Computed values

1. CsBiN (space group C2/m): r2SCAN+rVV10 magnitude of e²qQ/h at the Bi site 873 MHz, highest nuclear quadrupole resonance frequency of bismuth 145 MHz, EFG tensor eigenvalue V_zz for N -9.11 ×10²¹ V/m², (V_xx − V_yy)/V_zz at the N site 0.01, magnitude of e²qQ/h at the N site 4.50 MHz, highest nuclear quadrupole resonance frequency of nitrogen 3.38 MHz
2. NbGaCa2O6 (space group C2/m): r2SCAN magnitude of e²qQ/h at the Ga site 4.08 MHz, highest nuclear quadrupole resonance frequency of gallium 2.31 MHz, EFG tensor eigenvalue V_zz for Nb 1.82 ×10²¹ V/m², (V_xx − V_yy)/V_zz at the Nb site 0.87, magnitude of e²qQ/h at the Nb site 14.1 MHz, highest nuclear quadrupole resonance frequency of niobium 2.20 MHz
3. Zn4Au8Ca (space group I4/mmm): r2SCAN magnitude of e²qQ/h at the Zn site 9.67 MHz, highest nuclear quadrupole resonance frequency of zinc 2.75 MHz
4. ZrRb2O3 (space group Cmcm): r2SCAN magnitude of e²qQ/h at the Zr site 25.7 MHz, highest nuclear quadrupole resonance frequency of zirconium 6.96 MHz
5. CuPtCo (space group P4/nmm): r2SCAN magnitude of e²qQ/h at the Cu site 0.321 MHz, highest nuclear quadrupole resonance frequency of copper 0.161 MHz
6. RuLuGe (space group Pnma): r2SCAN magnitude of e²qQ/h at the Ru site 46.1 MHz, highest nuclear quadrupole resonance frequency of ruthenium 13.2 MHz, EFG tensor eigenvalue V_zz for Ge 5.84 ×10²¹ V/m², (V_xx − V_yy)/V_zz at the Ge site 0.07, magnitude of e²qQ/h at the Ge site 27.7 MHz, highest nuclear quadrupole resonance frequency of germanium 4.61 MHz
7. Hf2CrMg3N6 (space group C2/m): r2SCAN magnitude of e²qQ/h at the Hf site 307 MHz, highest nuclear quadrupole resonance frequency of hafnium 62.8 MHz
8. Ga3CoCa2 (space group P63/mmc): r2SCAN magnitude of e²qQ/h at the Co site 7.27 MHz, highest nuclear quadrupole resonance frequency of cobalt 1.45 MHz, EFG tensor eigenvalue V_zz for Ga -8.65 ×10²¹ V/m², (V_xx − V_yy)/V_zz at the Ga site 0.12, magnitude of e²qQ/h at the Ga site 35.8 MHz, highest nuclear quadrupole resonance frequency of gallium 17.9 MHz
9. NaScS2 (space group R-3m): r2SCAN magnitude of e²qQ/h at the Sc site 1.43 MHz, highest nuclear quadrupole resonance frequency of scandium 0.307 MHz, EFG tensor eigenvalue V_zz for S -0.155 ×10²¹ V/m², (V_xx − V_yy)/V_zz at the S site 0.00, magnitude of e²qQ/h at the S site 0.259 MHz, highest nuclear quadrupole resonance frequency of sulfur 0.130 MHz
10. BaHI2 (space group C2/m): r2SCAN+rVV10 magnitude of e²qQ/h at the H site 0.206 MHz, highest nuclear quadrupole resonance frequency of hydrogen 0.159 MHz
11. VO(SO4)·6H2O (space group P-1): r2SCAN+U+rVV10 magnitude of e²qQ/h at the S site 1.51 MHz, highest nuclear quadrupole resonance frequency of sulfur 0.758 MHz
12. BaCaC2O6 (space group C2/c): r2SCAN magnitude of e²qQ/h at the Ca site 2.10 MHz, highest nuclear quadrupole resonance frequency of calcium 0.447 MHz, EFG tensor eigenvalue V_zz for C 2.99 ×10²¹ V/m², (V_xx − V_yy)/V_zz at the C site 0.04
13. Sc4Sb3 (space group I-43d): r2SCAN magnitude of e²qQ/h at the Sb site 62.5 MHz, highest nuclear quadrupole resonance frequency of antimony 18.7 MHz
14. Ce2CaRb2S6 (space group C2/m): r2SCAN+rVV10 magnitude of e²qQ/h at the Ca site 1.39 MHz, highest nuclear quadrupole resonance frequency of calcium 0.293 MHz, EFG tensor eigenvalue V_zz for Ce 7.60 ×10²¹ V/m², (V_xx − V_yy)/V_zz at the Ce site 0.06
15. Pd4MgSr2Si3 (space group P-4m2): r2SCAN magnitude of e²qQ/h at the Mg site 5.19 MHz, highest nuclear quadrupole resonance frequency of magnesium 1.56 MHz
16. CsBaInF6 (space group Imma): r2SCAN magnitude of e²qQ/h at the Ba site 69.3 MHz, highest nuclear quadrupole resonance frequency of barium 37.6 MHz, EFG tensor eigenvalue V_zz for In 13.9 ×10²¹ V/m², (V_xx − V_yy)/V_zz at the In site 0.08, magnitude of e²qQ/h at the In site 260 MHz, highest nuclear quadrupole resonance frequency of indium 43.3 MHz